DFT results

* ordered Ca2NBr0.5I0.5 (11-20) surface (space group R-3m), 3.7 Å thick: DFT-r2SCAN electron affinity (EA) 1.61 eV
* NiMnF6 (11-20) surface (space group R-3), 12.4 Å thick: DFT-r2SCAN electron affinity (EA) 8.18 eV
* Mg2SeI2, sheet: DFT-r2SCAN electron affinity (EA) 3.25 eV
* SrLi2Se2 (11-20) surface (space group P-3m1), 8.6 Å thick: DFT (LDA) electron affinity (EA) 2.45 eV
* ordered InP0.25As0.75 (1 0 0) surface (space group Pmn21), 4.3 Å thick: DFT-r2SCAN electron affinity (EA) 3.47 eV
* V2Ba2O7 (1 1 0) surface (space group C2/m), 18.5 Å thick: DFT-PBEsol electron affinity (EA) 2.41 eV
* VY2AsO8 (1 0 0) surface (space group I-4m2), 3.5 Å thick: DFT-PBEsol electron affinity (EA) 3.53 eV
* HfSeTe (space group Cm), two-dimensional crystal, 2-layer slab: r2SCAN+D3(BJ) electron affinity (EA) 4.83 eV